| formula | space group | system | theory | result |
|---|---|---|---|---|
| AuCsSe3U | Cmcm, no. 63 | - | r²SCAN | maximum atom-resolved spin moment 2.163 μ_B |
| Hf2MoO8Zr | P-42m, no. 111 | - | LDA | maximum atom-resolved spin moment 1.527 μ_B |
| Cr2OSeBr2 | Pmmn | at 1 GPa | r2SCAN+rVV10 | maximum atom-resolved spin moment 2.876 μ_B |
| S7SeSn2V2 | P3m1, no. 156 | lattice fixed to that of Nb2Sn2S7Se | rVV10 | maximum atom-resolved spin moment 1.178 μ_B |
| neptunyl fluoride | R-3m, no. 166 | [11-20] axis strained uniaxially by +3% | HSE06+D3(BJ) | maximum atom-resolved spin moment 0.764 μ_B; strain energy 5.485 meV atom⁻¹; σ (uniaxial, tension positive) 3.878 GPa |
| Co2O7Sb2Sr | C2, no. 5 | - | PBE+U | maximum atom-resolved spin moment 2.930 μ_B |
| AuCsTe3U | Cmcm, no. 63 | - | r²SCAN | maximum atom-resolved spin moment 2.271 μ_B |
| CoPd6Ta | P-6m2, no. 187 | - | HSE06 | maximum atom-resolved spin moment 2.397 μ_B |